First-principles data

r2SCAN+D3(BJ) predicts that Se1 Te5 Ti2 Zr1 in P3m1, #156 (fixed Hf2ZrSeTe5 cell) has a calculated band gap of 0.00 eV.
PBEsol gives Ba6 Ca1 Mg4 Sr5 in C2/m, #12 a density of states within about 0.4 eV of the Fermi level of 1.275 states/eV per atom.
PBEsol+SOC predicts that Ag1 Ti1 in P4/mmm, #123 has a density of states within about 0.2 eV of the Fermi level of 1.198 states/eV per atom.
rVV10 predicts that C7H9N in C2/c, #15 (under 3 GPa) (remark: without LO-TO splitting) has a highest zone-center phonon of 3108 cm⁻¹.